Calculated properties

| Formula | System | Theory | Remark | Result |
|---|---|---|---|---|
| Ti diffusion along the coincidence interface of Ir(111) with Ti-terminated TiN(111) | matched at 16:13 surface cells, rotated by 13.9°, TiN strained by 0.8% and 0.8% | DFT-r2SCAN | this method missed its lab check; an idealized interface | relative stability of substitutional Ti (energy above the lowest-energy Ti state there) 0.00 eV |
| Ti diffusion along the (112̄3)[11̄00] symmetric tilt grain boundary in hcp Ru | - | RPBE | the same calculation in r2SCAN missed its lab check | relative stability of substitutional Ti (energy above the lowest-energy Ti state there) 0.00 eV; energy of the Ti–vacancy complex on Ru sites above the most stable Ti configuration there 1.43 eV; E(Ti interstitial or interstitialcy) − E(most stable Ti state there) 1.63 eV |